First-principles data

MoS6W2 (Cm, #8), sheet, 3L by rev-vdW-DF2 (remark: doubtful) => EA 4.5 eV